Simulation summary

With r2SCAN+rVV10//rev-vdW-DF2, we obtain for the reaction Mo((CH3)3CN)2Cl2(g) + 1/5 H2O(g) → Mo(s) + 2 CH3C(CH3)NH(g) + 3/5 CH3CCH(g) + 1/5 CO(g) + 2 HCl(g) (remark: this method missed its lab check, putting depositions too far uphill) a ZPE-uncorrected reaction energy (electronic energies only) of 4.62 eV, a ΔG_rxn (200 °C, each gas at 1 bar) of 1.53 eV, a ΔG_rxn (300 °C, each gas at 1 bar) of 0.96 eV and a ΔG_rxn (400 °C, each gas at 1 bar) of 0.39 eV.
With optB88-vdW//rev-vdW-DF2, we obtain for the reaction Ir(C2H4)2(acac)(g) + AlH3(N(CH3)3)(g) → Ir(s) + AlH2(acac)(g) + N(CH3)3(g) + 2 C2H4(g) + 1/2 H2(g) (acac: acetylacetonate) (remark: this method missed its lab check, putting depositions too far uphill) a ZPE-uncorrected reaction energy (electronic energies only) of -1.50 eV, a ΔG_rxn (200 °C, each gas at 1 bar) of -3.49 eV, a ΔG_rxn (300 °C, each gas at 1 bar) of -3.86 eV and a ΔG_rxn (400 °C, each gas at 1 bar) of -4.24 eV.
Calculations on the reaction Ru(C6H6)(chd)(g) + 3 CH3OH(g) → Ru(s) + 2 cyclo[CH2CH2CH2CH2CHCH](g) + 3 HCHO(g) (chd: 1,3-cyclohexadiene) with rev-vdW-DF2 (remark: this method missed its lab check, putting depositions too far uphill) yield a ZPE-uncorrected reaction energy (electronic energies only) of 0.18 eV, a ΔG_rxn (200 °C, each gas at 1 bar) of -0.65 eV, a ΔG_rxn (300 °C, each gas at 1 bar) of -0.79 eV and a ΔG_rxn (400 °C, each gas at 1 bar) of -0.92 eV.
Calculations on the reaction 1/2 [RhCl(CO)2]2(g) + 1/2 SiH4(g) → Rh(s) + 1/2 SiCl2(g) + 2 CO(g) + H2(g) with optB88-vdW//rev-vdW-DF2 (remark: this method missed its lab check, putting depositions too far uphill) yield a ZPE-uncorrected reaction energy (electronic energies only) of 1.50 eV, a ΔG_rxn (200 °C, each gas at 1 bar) of -0.31 eV, a ΔG_rxn (300 °C, each gas at 1 bar) of -0.65 eV and a ΔG_rxn (400 °C, each gas at 1 bar) of -0.98 eV.
Calculations on the reaction 3 Rh(CH2CHCH2)(CO)2(g) + 4 SiH3N(CH3)2(g) → Rh3Si4(s) + 3 CH3CHCH2(g) + 4 HN(CH3)2(g) + 6 CO(g) + 5/2 H2(g) with RPBE//rev-vdW-DF2 (remark: this method missed its lab check, putting depositions too far uphill) yield a ZPE-uncorrected reaction energy (electronic energies only) of -2.31 eV, a ΔG_rxn (200 °C, each gas at 1 bar) of -7.38 eV, a ΔG_rxn (300 °C, each gas at 1 bar) of -8.45 eV and a ΔG_rxn (400 °C, each gas at 1 bar) of -9.49 eV.
With rev-vdW-DF2, we obtain for the reaction Al(CH3)3(g) + 1/2 [NiCl2]2(g) → Ni(s) + Al(CH3)Cl2(g) + 2 CH3(g) (remark: this method missed its lab check, putting depositions too far uphill) a ZPE-uncorrected reaction energy (electronic energies only) of 0.49 eV, a ΔG_rxn (200 °C, each gas at 1 bar) of -0.50 eV, a ΔG_rxn (300 °C, each gas at 1 bar) of -0.67 eV and a ΔG_rxn (400 °C, each gas at 1 bar) of -0.84 eV.
With rev-vdW-DF2, we obtain for the reaction [RhCl(CO)2]2(g) + SiHCl3(g) + 2 H2(g) → Rh2Si(s) + 4 CO(g) + 5 HCl(g) (remark: this method missed its lab check, putting depositions too far uphill) a ZPE-uncorrected reaction energy (electronic energies only) of 3.30 eV, a ΔG_rxn (200 °C, each gas at 1 bar) of -0.31 eV, a ΔG_rxn (300 °C, each gas at 1 bar) of -1.01 eV and a ΔG_rxn (400 °C, each gas at 1 bar) of -1.70 eV.
With rev-vdW-DF2, we obtain for the reaction Al(CH3CH(CH2)CH3)3(g) + Rh(acac)(CO)2(g) → RhAl(s) + CH3CCC(CH3)O(g) + 3 CH3C(CH2)CH3(g) + 2 CO(g) + H2(g) + H2O(g) (acac: acetylacetonate) (remark: this method missed its lab check, putting depositions too far uphill) a ZPE-uncorrected reaction energy (electronic energies only) of 3.17 eV, a ΔG_rxn (200 °C, each gas at 1 bar) of -1.83 eV, a ΔG_rxn (300 °C, each gas at 1 bar) of -2.75 eV and a ΔG_rxn (400 °C, each gas at 1 bar) of -3.68 eV.
With RPBE//rev-vdW-DF2, we obtain for the reaction 2 RhCp(CO)2(g) + 11 AlH(CH3)2(g) → Rh2Al9(s) + 2 AlCp(g) + 5/2 C2H2(g) + 4 CO(g) + 2 H2(g) + 17 CH4(g) (remark: this method missed its lab check, putting depositions too far uphill) a ZPE-uncorrected reaction energy (electronic energies only) of -9.89 eV, a ΔG_rxn (200 °C, each gas at 1 bar) of -15.16 eV, a ΔG_rxn (300 °C, each gas at 1 bar) of -16.35 eV and a ΔG_rxn (400 °C, each gas at 1 bar) of -17.49 eV.
With RPBE//rev-vdW-DF2, we obtain for the reaction Ti(C6H6)2(g) + Al(CH3)3(g) + 39/2 H2(g) → TiAl(s) + 15 CH4(g) (remark: this method missed its lab check, putting depositions too far uphill) a ZPE-uncorrected reaction energy (electronic energies only) of -17.35 eV, a ΔG_rxn (200 °C, each gas at 1 bar) of -11.04 eV, a ΔG_rxn (300 °C, each gas at 1 bar) of -10.35 eV and a ΔG_rxn (400 °C, each gas at 1 bar) of -9.59 eV.
Calculations on the reaction WCl6(g) + 5 SiH3CH3(g) → WSi2(s) + 3 SiCl2(g) + 15/2 H2(g) + 5 CH3(g) with optB88-vdW//rev-vdW-DF2 (remark: this method missed its lab check, putting depositions too far uphill) yield a ZPE-uncorrected reaction energy (electronic energies only) of 10.85 eV, a ΔG_rxn (200 °C, each gas at 1 bar) of 3.82 eV, a ΔG_rxn (300 °C, each gas at 1 bar) of 2.56 eV and a ΔG_rxn (400 °C, each gas at 1 bar) of 1.29 eV.
Calculations on the reaction 2 Ni(tmeda)Cl2(g) + 4 Si2Cl6(g) → Ni2Si(s) + 2 tmeda(g) + 7 SiCl4(g) (tmeda: tetramethylethylenediamine) with RPBE//rev-vdW-DF2 (remark: this method missed its lab check, putting depositions too far uphill) yield a ZPE-uncorrected reaction energy (electronic energies only) of -4.12 eV, a ΔG_rxn (200 °C, each gas at 1 bar) of -6.40 eV, a ΔG_rxn (300 °C, each gas at 1 bar) of -6.80 eV and a ΔG_rxn (400 °C, each gas at 1 bar) of -7.19 eV.